First-principles data

According to r2SCAN+rVV10, CCl2F2 (space group Fdd2) has a mean atomic volume of 18.8 Å³/atom.
According to r2SCAN meta-GGA, TlTi4S8 (space group R-3m) has a bulk modulus of 29 GPa.
Measurements on Cu2CdSnS4 (I-42m) find a density of 4.77 g/cm³ (tetragonal, calculated from X-ray cell). At the r2SCAN+rVV10 level, stannite Cu2CdSnS4 (space group I-42m, #121) shows a crystallographic density Dx of 4.83 g/cc, a decomposition energy (negative if stable) of 7 meV/atom and a crystal binding energy relative to isolated atoms of 3.70 eV/atom.
At the r2SCAN+U, scaled to measurement level, monoclinic Sr3WO6 (space group P21/c, #14) shows a Mn²⁺ luminescence energy from r2SCAN+U of 1.99 eV.
At the HSE06 hybrid DFT level, rhombohedral Y2CS (space group R-3m, #166) shows a calculated energy gap of 0.45 eV.
According to r2SCAN+rVV10, triclinic Na4FeO4 (space group P-1, #2) has a heat of formation of -1.68 eV/atom.
At the r2SCAN+D4 level, monoclinic AgAlP2Se6 (space group C2, #5) shows a crystallographic density Dx of 4.70 g/cc and a decomposition energy (negative if stable) of -40 meV/atom.
According to r2SCAN meta-GGA, tetragonal Ni3Cu4Zn (space group P4/mmm, #123) has a heat of formation of -0.02 eV/atom.
At the BEEF-vdW, on RPBE's structures level, the (0001) surface of MoIr3 (space group P63/mmc) shows an adsorption energy ΔE_H calculated with the BEEF-vdW functional of -0.36 eV, a ΔE_OH* (BEEF-vdW) of -0.36 eV and a BEEF-vdW adsorption energy difference E_ads(H) − E_ads(OH) of 0.00 eV.
At the DFT (PBEsol) level, a (201)-oriented surface of orthorhombic Nb36CrSi23 (space group Pmm2, #25) (NM calculation) shows a surface energy γ of 2.53 J m-2.
According to r2SCAN+rVV10, a (130)-oriented surface of monoclinic Ag2PbHgTe3S (space group Cm, #8) has a surface energy γ of 0.32 J m-2.
According to r2SCAN meta-GGA, an isolated Zn impurity in orthorhombic V5Co (space group Cmmm, #65) has a zinc heat of solution of 0.09 eV, a dissolution energy of zinc at saturation of 0.28 eV and a volume change per Zn solute atom of 4.3 Å^3.
At the r2SCAN meta-GGA level, a neutral titanium vacancy (V_{Ti}) in orthorhombic TiGeO4 (space group Cmmm, #65) shows a ΔM_tot per vacancy of 0.00 Bohr magnetons.
At the r2SCAN meta-GGA level, tetragonal ReSi (space group P4/nmm, #129) shows a magnetization M of 0.00 Bohr magnetons per atom.
At the r2SCAN+rVV10 level, tetragonal In2SbP (space group I-42d, #122) shows a magnetization M of 0.00 Bohr magnetons per atom.
According to r2SCAN meta-GGA, TiBe3Cd4Sn8P16 (space group I-4) has a bulk modulus of 70 GPa.